[r2SCAN meta-GGA] orthorhombic RhSi (Pnma), palladium diffusing by the vacancy mechanism, at a Rh lattice site with a paired Rh vacancy, cell axes ordered b < a < c (remark: this method missed its lab check; an upper bound): activation energy of diffusion at a fixed vacancy concentration = 2.90 eV